According to DFT (PBEsol), In2GaAlAs3P (Cm, #8) (-1% isotropic strain within the (001) plane) (remark: without LO-TO splitting) has a highest optical phonon frequency at Γ of 355 cm-1.